| formula | space group | system | theory | PBE energy relative to the mixture of competing phases [meV/atom] |
|---|---|---|---|---|
| TaVH3 | P4/nmm, tetragonal | compare: mixture | PBE against the same mixture | 10 |